monoclinic K3Ca2SbO6 [C2/m] by r2SCAN0 (remark: without LO-TO splitting) → highest Γ-point phonon frequency 606 cm⁻¹
orthorhombic MnSn2O6 [Pbcn] by an independent-particle absorption spectrum (r2SCAN, shifted to HSE06's gap) → maximum theoretical power conversion efficiency (PCE) of a solar absorber layer 50 nm thick 0.9 %, theoretical absorption onset offset E_onset − Eg 0.09 eV
triclinic BaZr6O13 [P-1] by HSE06, on the structure from r2SCANh → ε∞ (HSE06) 4.01
Sr3CdO4 [Pm-3m] by HSE06 with spin-orbit coupling where it matters, averaged at 300 K, over all directions → ⟨mh*⟩ (HSE06) 0.92 m_e
orthorhombic Sr4Ag3Zn [Pmm2] by r2SCAN, for the best-conducting or the mean polarisation → lowest plasmon energy for the most conductive or the average polarisation 4.30 eV
tetragonal Sc2GeSe [I4_1/amd], temperature: 300 by Boltzmann equation in r2SCAN → average frequency-normalised phonon linewidth at room temperature (Boltzmann transport, r2SCAN) 0.50 %, wave-like tunneling fraction of the lattice thermal conductivity at room temperature from the Boltzmann transport equation with r2SCAN 2.27 %
Ti4N [Cmmm] by r2SCAN+DMFT at 600 K with no U on the anions, paramagnetic, from the conductivity under 0.5 eV → DMFT plasma energy from the partial conductivity sum rule with a cutoff of 0.5 eV 3.24 eV
rhombohedral Zr3NbC4 [R-3m] by r2SCAN with the coupling to phonons → γ (r2SCAN, with SOC correction if any) 7.72 mJ/(mol K²)
hexagonal SrErZn4 [P6/mmm] by isotropic Eliashberg theory in r2SCAN → r2SCAN-based critical temperature within the isotropic Migdal–Eliashberg formalism 0.2 K
rhombohedral Zr3NbCo8 [R3m] by r2SCAN+DMFT at 600 K with a fixed double counting → relative change in resistivity for a tenfold reduction in the assumed scattering rate 78 %
rhombohedral LaAg3S3 [R-3] by perturbation theory (r2SCAN) → ε∞ used in AMSET 7.0
beta-AgGaO2 by AMSET (on r2SCAN's bands) → electron mobility in the photodiode 120.6 cm²/(V s), μh (photodiode) 0.7 cm²/(V s)
tetragonal Ta5Mn3 [P4/mmm] by revTPSS → cell volume per atom 14.9 Å^3/atom
orthorhombic Al5As3Se3 [Pmm2] by a thermal average over PBEsol's bands (fitted to HSE06's, with spin-orbit coupling) → valence-band conductivity effective mass based on HSE06 bands 1.074 m_e
NaTaS5 [P21/c] by r2SCANh → cell volume per atom 21.9 Å^3/atom
orthorhombic Cu2CdSiSe4 [Pmn2_1] by hybrid DFT (HSE06) → largest principal value of the lattice thermal conductivity tensor at room temperature (HSE06, phonon BTE) 3.28 W/(m·K), increase in lattice thermal conductivity on isotopic purification at room temperature (HSE06) 1.34 %